{"formula": "Cs2CdGeO4", "sg": "I-4", "xc": "DFT-HSE06", "average electron effective mass [m_e]": 0.37}